When InTaS2 (space group No. 160) is calculated with r²SCAN+rVV10, the formation energy from the elements is -1.00 eV per atom.

When Ba2ZrGeO6 (space group No. 166) is calculated with DFT (r2SCAN), the formation energy from the elements is -3.03 eV per atom.

We ran DFT (r2SCAN) on CaMg(CO3)2 (space group No. 14) and found that its formation energy from the elements is -2.29 eV per atom. Experimentally, CaMg(CO3)2 (R-3) has a formation enthalpy of -556 kcal/mol (298 K).

We ran DFT (r2SCAN) on Pt2CoGa (space group No. 123) and found that its formation energy from the elements is -0.41 eV per atom.

When Lu3GeN (space group Pm-3m) is calculated with DFT (PBE), the formation energy from the elements is -0.92 eV per atom.

We ran r²SCAN+rVV10 on NdAuBi2 (space group No. 129) and found that its formation energy from the elements is -0.67 eV per atom.

We ran r²SCAN+U on Sr3Cr2O5 (space group No. 71) and found that its formation energy from the elements is -2.64 eV per atom.

We ran DFT (r2SCAN) on BaSrPBr (space group No. 160) and found that its formation energy from the elements is -1.83 eV per atom.